Calculated properties

| formula | symmetry | case | theory | remark | surface energy [J/m2] | experiment |
|---|---|---|---|---|---|---|
| Hf4FePt | P4/mcc | (101) surface, 4.2 Å film | PET-OMat-S (machine-learned potential) | - | 1.7 | - |
| HfSiO4 (110) | No. 141 | film 7.0 angstroms in thickness | MACE-MPA-0 (machine-learned potential) | - | 1.2 | - |
| Mo4W4Nb3 (100) | No. 12 | film 14.3 angstroms in thickness | HSE06 | doubtful: it includes the strain energy of another functional's geometry | 3.8 | - |
| AuTlI6 (100) | No. 12 | film 7.2 angstroms in thickness | r2SCAN | - | 0.2 | - |
| PdCa3Ba (100) | No. 107 | film 8.6 angstroms in thickness | PBEsol | - | 0.5 | - |
| ordered CdS0.2Te0.8 (100) | No. 119 | film 4.5 angstroms in thickness | r2SCAN | - | 0.2 | - |
| Gd2CoAl4Ge2 | I4/mmm | (100) surface, 4.1 Å film | r²SCAN+SOC | doubtful: it includes the strain energy of another functional's geometry | 1.4 | - |
| AlIrTiMg (110) | No. 216 | film 8.8 angstroms in thickness | r²SCAN+SOC | - | 1.9 | - |
| Cu4Au (110) | No. 87 | film 8.3 angstroms in thickness | r²SCAN+SOC | doubtful: it includes the strain energy of another functional's geometry | 1.7 | Cu0.8Au0.2 (alloy): mean surface energy 1.16 J/m² (1123 K) |
| Cu2GeS3 (100) | No. 36 | film 11.0 angstroms in thickness | HISS | doubtful: it includes the strain energy of another functional's geometry | 0.2 | - |
| InCuAu (110) | No. 107 | film 9.6 angstroms in thickness | HSE06 | doubtful: it includes the strain energy of another functional's geometry | 0.5 | - |
| Ca2AsH (100) | No. 129 | film 6.5 angstroms in thickness | r2SCAN | - | 0.7 | - |
| Zr3Ta2C5 | C2/m | (100) surface, 18.7 Å film | HSE06 | doubtful: it includes the strain energy of another functional's geometry | 4.4 | - |
| CdPd (110) | No. 123 | film 8.5 angstroms in thickness | PBEsol | - | 1.3 | - |
| Nb2HfSi2 (100) | No. 127 | film 10.2 angstroms in thickness | r2SCAN | - | 2.8 | - |
| HgGeSe | P21/m | (100) surface, 7.9 Å film | PBEsol | - | 0.3 | - |
| Ti2Pt | I4/mmm | (100) surface, 7.8 Å film | EAM (force field) | - | 1.8 | - |
| GeO2 (001) | No. 12 | film 10.6 angstroms in thickness | HISS | doubtful: it includes the strain energy of another functional's geometry | 0.7 | - |
| Ru2NpSi2 (100) | No. 139 | film 6.2 angstroms in thickness | LDA | - | 2.5 | - |
| CsTl4I5 | Immm | (001) surface, 12.5 Å film | PBEsol | - | 0.2 | - |
| Ni6BSn2 | Fm-3m | (111) surface, 8.7 Å film | HSE06 | doubtful: it includes the strain energy of another functional's geometry | 1.4 | - |
| AlRuMo (110) | No. 107 | film 8.3 angstroms in thickness | r²SCAN+SOC | - | 2.6 | - |
| pyrite-type GeN2 (110) | - | film 9.9 angstroms in thickness | MS-B86bl | - | 2.3 | - |
| CsVSe3 | C2221 | (110) surface, 19.4 Å film | r²SCAN+SOC | doubtful: it includes the strain energy of another functional's geometry | 0.1 | - |
| SnTa8 (110) | No. 139 | film 20.8 angstroms in thickness | r2SCAN | - | 3.0 | - |
| GaAg2AuLa4 (10-10) | No. 166 | film 6.1 angstroms in thickness | HSE06 | doubtful: it includes the strain energy of another functional's geometry | 0.9 | - |
| Rh2La (10-10) | No. 194 | film 13.9 angstroms in thickness | MACE-MPA-0 (machine-learned potential) | - | 1.3 | - |
| CoSb2O6 (11-20) | No. 162 | film 10.4 angstroms in thickness | PBEsol | not the ground state | 1.2 | - |
| Al2BaTe4 (101) | No. 125 | film 5.2 angstroms in thickness | HISS | doubtful: it includes the strain energy of another functional's geometry | 0.2 | - |
| Pt2FeTa (100) | No. 139 | film 5.7 angstroms in thickness | EAM (force field) | - | 2.4 | - |
| SnIn (001) | No. 59 | film 20.1 angstroms in thickness | SevenNet-0 (machine-learned potential) | - | 0.2 | - |
| VCoPtPd | I-4m2 | (100) surface, 5.6 Å film | r2SCAN | doubtful: it includes the strain energy of another functional's geometry | 2.4 | - |